First-principles data

[GGA-PBEsol] Hf3Co2CuAu2 (Ama2, orthorhombic): mean atomic volume = 16 A^3/atom
[GGA-PBEsol] α-silicon nitride, tellurium substituting for silicon (TeSi) (site 2 of 2), substitution level 1/12: substitution energy = 7.7 eV